{"formula": "Ag12 Ga3 Pt1", "sg": "Im-3m, #229", "xc": "GGA-PBEsol", "energy of formation [eV per atom]": -0.02}